First-principles data

1. Sn2Y in Cmcm: DFT-r2SCAN density of electronic states at ε_F 0.39 per eV per atom
2. BiPd6 in R-3m: DFT-r2SCAN density of electronic states at ε_F 0.50 per eV per atom
3. CoHf5Mn4 in P4/mmm: DFT-r2SCAN density of electronic states at ε_F 0.79 per eV per atom
4. Cu2GeHf in Cmcm: DFT-r2SCAN density of electronic states at ε_F 0.31 per eV per atom